Calculations on Te on the I site (Te_I) in rhombohedral BiI₃ with hybrid DFT (HSE06) yield a trap level Et − Ev (+3/+1) of 0.73 eV, a trap depth Ec − Et (+3/+1) of 2.35 eV, a trap level Et − Ev (+1/0) of 0.97 eV, a trap depth Ec − Et (+1/0) of 2.11 eV, a trap level Et − Ev (0/-1) of 1.07 eV and a trap depth Ec − Et (0/-1) of 2.01 eV.
Calculations on the NaBr·2H₂O (010) surface [P2₁/c, No. 14] (H-terminated, with O beneath, from the bulk band edges) with r2SCAN+rVV10 yield an electron affinity (EA) of 1.9 eV.
With DFT (r2SCAN), we obtain for a configurationally random alloy of MgₓZn₁₋ₓSiAs₂ (x = 0.1) [I4̄2d, No. 122] an enthalpy of formation of -0.3 eV/atom.
Calculations on the Co₇Nb₂ (111) surface [Fmmm, No. 69] (terminated by a half layer of Co, with Nb beneath) with DFT (r2SCAN) yield a vacuum work function of 3.8 eV.
With r2SCAN with HSE06 band edges, we obtain for Si on the Al site (Si_Al) in Al₃GaAs₄ [P4̄3m, No. 215] (defect formation energy minimized over growth conditions) a ΔEf(q = +1) with the Fermi energy at the VBM of -0.68 eV, a ΔEf(q = 0) with the Fermi energy at the VBM of 1.21 eV and a ΔEf(q = -1) with the Fermi energy at the VBM of 3.54 eV.
With hybrid DFT (HSE06), we obtain for C on the O site next to Mo on the In site (C_O–Mo_In) in bixbyite In₂O₃ [Ia3̄, No. 206] (remark: the host may rearrange around C_O–Mo_In(+8); C_O–Mo_In(+8) may not be converged; C_O(+6) may not be converged; a level of C_O–Mo_In may be missing) an E_bind (Fermi level at the host's own trapped hole's level, > 0 is attractive) of -5.79 eV.
Calculations on the UCuRbS₃ (010) surface [Cmcm, No. 63] (Rb-terminated, with 2 S beneath) with DFT (r2SCAN) yield a γ_surf of 0.4 J/m2.
Calculations on the Fe₃Ca₂O₈ (011̄) surface [P1̄, No. 2] (O-terminated, with O and Ca beneath) with r2SCAN+U yield a site-projected magnetic moment of the outermost Fe atoms of 2.94 μB.
Calculations on Mg on the Hf site next to Sr on the Hf site (Mg_Hf–Sr_Hf) in ferroelectric orthorhombic HfO₂ with DFT (r2SCAN) (remark: the host may rearrange around Mg_Hf–Sr_Hf(-2)) yield an E_bind (Mg_Hf⁻² + Sr_Hf⁰ ⇌ (Mg_Hf-Sr_Hf)⁻², > 0 is attractive) of 1.19 eV.
With DFT (r2SCAN), we obtain for the (100) surface of Co3S4 [Fd-3m] (ending in 2 S over 2 Co, from the bulk band edges) an electron affinity (EA) of 5.5 eV.
With hybrid DFT (HSE06), we obtain for Nb on the Zr site next to a missing O atom (Nb_Zr–v_O) in baddeleyite (ZrO₂) an E_bind (Fermi level at the host's own trapped hole's level, > 0 is attractive) of -0.22 eV, an E_bind (EF = Ev + Eg/2, > 0 is attractive) of -0.22 eV, an E_bind (n-type limit, EF = Ec, > 0 is attractive) of 0.30 eV and an E_bind (neutral pair from neutral constituents, > 0 is attractive) of 0.56 eV.
Calculations on a configurationally random alloy of PbₓCa₁₋ₓTe (x = 0.486) [Fm3̄m, No. 225] with r2SCAN+rVV10 yield a ΔE_mix of 14.7 meV atom⁻¹, an Ω (regular solution model) of 0.118 eV per shared site, a crystallographic density Dx of 6.22 g/cm^3 and a departure of the cell volume from Vegard's law (positive if larger) of 0.6 %.
With hybrid DFT (HSE06), we obtain for the Ba self-interstitial (Baᵢ) in In₂BaO₄ [P2₁/m, No. 11] (remark: further charges may be stable) a trap level Et − Ev (+2/+1) of 3.58 eV, a trap depth Ec − Et (+2/+1) of 0.12 eV, a trap level Et − Ev (+1/0) of 3.67 eV and a trap depth Ec − Et (+1/0) of 0.03 eV.
With r2SCAN with HSE06 band edges, we obtain for Zn on the Li site (Zn_Li) in hexagonal Li₃P [P6₃/mmc, No. 194] (2b lattice site, (x, y, z) = (0, 0, 0.25), growth limit where this defect forms most easily) a formation energy ΔEf with the Fermi level at the center of the bandgap of -0.17 eV.
With PBE0, we obtain for Ga on the Mg site next to Sc on the Mg site (Ga_Mg–Sc_Mg) in rock salt MgO a trap level Et − Ev (+2/0) of 5.52 eV and a trap level Et − Ev (0/-1) of 6.81 eV.
With DFT (r2SCAN), we obtain for the orthorhombic RuSrO₃ (100) surface (terminated by 2 O, with Sr beneath) a γ_surf of 1.3 J/m2.